Calculated properties

According to r²SCAN+U+rVV10, F6H8MoN2 (P-3m1, no. 164) has a mean atomic volume of 8.4 Å^3/atom.
At the DFT (r2SCAN) level, In2Mg4SrZn (R-3m, no. 166) shows a plasma frequency of 4.11 eV, an rms Fermi velocity ⟨v_F²⟩^(1/2) of 7.26 ×10⁵ m/s, a λ × ρ0 of 22.8 ×10⁻¹⁶ Ω m², a lowest Drude plasma frequency of 2.79 eV, a maximum plasma frequency of 4.63 eV and a product of bulk resistivity and mean free path (ρ0λ) along the optimal axis of 19.0 ×10⁻¹⁶ Ω m².
According to r²SCAN+rVV10, C12H8N4Nd2O14 (C2/c, no. 15) has an electron band mass of 14.00 m_e.
According to r²SCAN+rVV10, Cl7Ge2Rb3 (I4/mmm, no. 139) has an energy separation between the two highest valence bands of 0.52 eV.
At the DFT (r2SCAN) level, HfNiPtSc (F-43m, no. 216) shows an ε″ (interband, 3 eV) of 8.1 and an ε″ (interband, 5 eV) of 9.3.
At the r²SCAN+U level, Ca2CoF6 (P21/c, no. 14) shows a bulk-to-shear modulus ratio of 1.67, a P-wave velocity VP of 4.57 km s⁻¹, a transverse speed of sound of 2.64 km s⁻¹, a Debye sound velocity vD of 2.93 km s⁻¹, a Debye temperature of 364 K and a κph,min of 0.95 W/(m·K).
At the DFT (r2SCAN) level, NiIr2Pd (R-3m) shows a heat of formation of 0.07 eV atom⁻¹.
According to DFT (r2SCAN), AlMg4Sc3 (Immm, no. 71) has a heat of formation of -0.14 eV atom⁻¹.
At the r²SCAN+U level, CoF6Ra2 (I4/mmm, no. 139) shows a zz component of the Ra electric-field-gradient tensor in its principal axis system of 1.45 ×10²¹ V/m², a (Vxx − Vyy)/Vzz at the Ra site of 0.10, a zz component of the Co electric-field-gradient tensor in its principal axis system of 9.57 ×10²¹ V/m², a (Vxx − Vyy)/Vzz at the Co site of 0.42, an absolute value of eQV_zz/h at the cobalt nucleus of 97.2 MHz and a maximum cobalt nuclear quadrupole resonance (NQR) frequency of 20.5 MHz.
At the r²SCAN+U shifted to the HSE06 gap level, F5MoZn (P21/c, no. 14) shows an optical absorption edge at 1 μm⁻¹ (direct transitions only) of 4.57 eV, a calculated onset energy in excess of the band gap Eg of 0.78 eV, an optical absorption edge at 10 μm⁻¹ (direct transitions only) of 7.36 eV, an α at 589 nm (direct transitions only) of 0.00 per μm and a limiting efficiency of a 0.5-micrometre-thick solar cell based on the direct absorption spectrum of 0.0 %.
At the DFT (r2SCAN) level, Tb2OsB6 (Pbam) shows a heat of formation of -0.71 eV atom⁻¹.
According to DFT (r2SCAN), Ba2Pd5Au12 (R-3m) has a Fermi-level DOS projected onto Ba 5d orbitals (per eV per Ba atom) of 0.23, a Fermi-level DOS projected onto Pd 4d orbitals (per eV per Pd atom) of 0.33 and a Fermi-level DOS projected onto Au 5d orbitals (per eV per Au atom) of 0.072.